Calculated properties

Within r2SCAN ΔSCF on r2SCAN+rVV10 geometries, a surface Ga atom (bonded to 4 O, and to O of the adsorbate; 1.9 Å below the adsorbate-free surface's top heavy atom) beside the adsorbed product of the step OH* + MeSO3H → O3SMe* + H2O on hydroxylated β-Ga2O3(010), with 5.8 terminal OH and 5.8 bridging OH per nm² (coverage 0.73 per nm²) (remark: its lab check passed, but had no case like this; its calibration, in a metal, may not carry over; the product may have lower forms) is found to have a BE(Ga 2p3/2) relative to E_vac of the surface prior to adsorption (single-line experimental calibration) of 1123.00 eV.